First-principles data

At the r2SCAN+rVV10 and r2SCAN level, AgIn5S8 (P-42m) shows a mean longitudinal polar phonon of 26 meV.

According to r2SCAN meta-GGA, LaBN2 (P-1) has a mean longitudinal polar phonon of 58 meV.

According to r2SCAN meta-GGA, YS2 (P21/c) has a mean longitudinal polar phonon of 33 meV.

According to r2SCAN+rVV10 and r2SCAN, Ba3Al3P5 (R-3c) has a mean longitudinal polar phonon of 28 meV.

At the r2SCAN+rVV10 and r2SCAN level, CaY2Se2S2 (P2/m) shows a mean longitudinal polar phonon of 36 meV.

According to r2SCAN+rVV10 and r2SCAN, LaAlTe2 (Pm) has a mean longitudinal polar phonon of 21 meV.

According to r2SCAN meta-GGA, gamma-MgH2 has a mean longitudinal polar phonon of 137 meV.

At the r2SCAN meta-GGA level, Bi2OS2 (Cmc21) shows a mean longitudinal polar phonon of 35 meV.

At the r2SCAN+rVV10 and r2SCAN level, Sr2MgP2 (Ibam) shows a mean longitudinal polar phonon of 33 meV.

According to r2SCAN meta-GGA, Sr2ZnAsN (P21/m) has a mean longitudinal polar phonon of 34 meV.

According to r2SCAN meta-GGA, SrYAgSe2S (Cmcm) has a mean longitudinal polar phonon of 26 meV.

According to r2SCAN meta-GGA, SrZrWO6 (P-31c) has a mean longitudinal polar phonon of 68 meV.

According to r2SCAN meta-GGA, SrCuScSe3 (Cmcm) has a mean longitudinal polar phonon of 28 meV.

According to r2SCAN meta-GGA, rhombohedral Al4C3 has a mean longitudinal polar phonon of 86 meV.

At the r2SCAN meta-GGA level, Rh2S3 (R-3c) shows a mean longitudinal polar phonon of 40 meV.

According to r2SCAN+rVV10 and r2SCAN, CaBi2O(BO3)2 (Pnma) has a mean longitudinal polar phonon of 50 meV.

According to r2SCAN meta-GGA, Mg2RuH4 (Cmcm) has a mean longitudinal polar phonon of 47 meV.

At the r2SCAN meta-GGA level, HfSnO4 (Cmmm) shows a mean longitudinal polar phonon of 76 meV.

According to r2SCAN meta-GGA, TiGeO4 (Cmmm) has a mean longitudinal polar phonon of 83 meV.

According to r2SCAN meta-GGA, Li3GaN2 (Ia-3) has a mean longitudinal polar phonon of 83 meV.

At the r2SCAN meta-GGA level, YCuSeS (P3m1) shows a mean longitudinal polar phonon of 31 meV.

According to r2SCAN meta-GGA, BiSc2SbO8 (Cmmm) has a mean longitudinal polar phonon of 73 meV.

At the r2SCAN meta-GGA level, IrSbS (Pca21) shows a mean longitudinal polar phonon of 26 meV.

At the r2SCAN meta-GGA level, Ti6O11(OH)2 (C2/m) shows a mean longitudinal polar phonon of 91 meV.

According to r2SCAN meta-GGA, Cu2ZrSe2S (C2/m) has a mean longitudinal polar phonon of 26 meV.

At the r2SCAN meta-GGA level, KTlO (C2/m) shows a mean longitudinal polar phonon of 40 meV.

At the r2SCAN meta-GGA level, ordered ZnTe0.5S0.5 (Cm) shows a mean longitudinal polar phonon of 33 meV.

At the r2SCAN meta-GGA level, SrBiO3 (C2/m) shows a mean longitudinal polar phonon of 38 meV.

According to r2SCAN meta-GGA, BaBr2F8 (I-4) has a mean longitudinal polar phonon of 34 meV.

According to r2SCAN meta-GGA, hexagonal Y2O2S (P-3m1) has a mean longitudinal polar phonon of 61 meV.

According to r2SCAN meta-GGA, Ga3SiCN3 (Pm) has a mean longitudinal polar phonon of 95 meV.

According to r2SCAN+rVV10 and r2SCAN, Y2CdS4 thiospinel has a mean longitudinal polar phonon of 37 meV.